(1 1 1)-oriented monoclinic CaO₅SiTc surface (C2/c); r2SCAN; surface formation energy 1.4 J/m2
Li3PO4 (I-42m); G0W0 with the Bethe-Salpeter equation (from r2SCAN); lowest zero-momentum exciton energy EX (G0W0/BSE) 8.91 eV; calculated excitonic binding energy entering the optical bandgap 1.54 eV
triclinic Cu₅GaO₄ (P1); r2SCAN; average volume per atom 11 Å³/atom
triclinic S₁₂Te₂W₃ (P1); r2SCAN+D4; rigidity modulus 16 GPa; E 39 GPa
(112̄0)-oriented rhombohedral AlS₄ScSeZn₂ surface (R3m); r2SCAN+rVV10; surface formation energy 0.7 J/m2
monoclinic Fe₄LiN₄ (P2₁/m); r2SCAN; formation enthalpy -0.1 eV atom⁻¹
LiNb2VRh4Sb3Te (P-42m), double counting: fixed, bands: pbesol, kelvin: 600; PBEsol+DMFT at 600 K with a fixed double counting, paramagnetic; PM-state E_gap (DMFT) 0.0 eV; m*/m_band (DMFT) 2.37; DMFT Sommerfeld coefficient Cel/T per formula unit 31.8 mJ/(mol K²); largest long-lived local moment along one axis in paramagnetic DMFT 1.25 Bohr magnetons; highest DMFT-calculated instantaneous local moment along the quantization axis 2.22 Bohr magnetons
(101̄2)-oriented hexagonal C₃GaMn₂Ti₂ surface (P6₃/mmc); r2SCAN; WF 4.1 eV
tetragonal K₆MgSi₈ (I4̄2m); r2SCAN; formation enthalpy 0.0 eV atom⁻¹
orthorhombic Co₂Li₂O₁₂S₃ (Pbcn); r2SCAN+U; theoretical density 3.04 g/cc; decomposition energy (negative if stable) 19 meV per atom
hexagonal Al₉Mn₃Si (P6₃/mmc); r2SCAN; formation enthalpy -0.2 eV atom⁻¹
SrFe2O5 (C2/m); r2SCAN+U (remark: the magnetic order is undecided); maximum local magnetic moment 3.55 Bohr magnetons; μ_0M_s 0.00 T; unsigned degree of spin polarisation at EF 0.00 %; energetic preference for ferromagnetism over the lowest-lying alternative ordering -28 meV per magnetic atom
monoclinic O₄TiV₂ (P2/m); r2SCAN+U; theoretical density 4.72 g/cc; decomposition energy (negative if stable) 87 meV per atom
(O2)6Al12(F2)F46 (P-1); r2SCAN+rVV10; theoretical density 2.82 g/cc; decomposition energy (negative if stable) 12 meV per atom; E_coh per atom 4.32 eV atom⁻¹
CaNiO2 (C2/c); r2SCAN+U; average volume per atom 11 Å³/atom
tetragonal FeH₂Mn (P4/mmm); PBEsol (remark: the magnetic order is undecided); maximum local magnetic moment 0.81 Bohr magnetons; μ_0M_s 0.00 T; unsigned degree of spin polarisation at EF 0.00 %
orthorhombic NaSbSr (Pnma); G0W0@r2SCAN (with r2SCAN's spin-orbit coupling added); calculated direct bandgap Eg,dir (G0W0 with SOC) 2.02 eV; smallest vertical gap minus band gap by single-shot GW including spin-orbit effects 0.03 eV
Sr7LaSc2V6O24 (C2/m); r2SCAN; formation enthalpy -3.2 eV atom⁻¹
tetragonal OTeZn₂ (P4̄m2); r2SCAN+rVV10; theoretical density 6.16 g/cc; decomposition energy (negative if stable) 321 meV per atom; E_coh per atom 2.96 eV atom⁻¹; density of states at the Fermi level 0.07 per eV per atom
rhombohedral Al₂CoO₆Ti (R3̄m); r2SCAN+U; theoretical density 3.83 g/cc; decomposition energy (negative if stable) 204 meV per atom; density of states at the Fermi level 0.18 per eV per atom
Li4CuTiSi2O9 (P4mm); r2SCAN; magnetization M 0.0 μB per atom
triclinic Ca₂Ge₂MnO₁₂Sr₂Ti (P1); HSE06; calculated bandgap energy 2.8 eV
YRhWO6 (P21/c); r2SCAN; calculated direct gap Eg^dir 1.37 eV
monoclinic Ga₆Se (P2₁/c); r2SCAN; magnetization M 0.0 μB per atom